Simulation summary

tetragonal NbNi2Cu intermetallic (I4/mmm); MACE-MPA-0 (machine-learned potential); K0: 209 GPa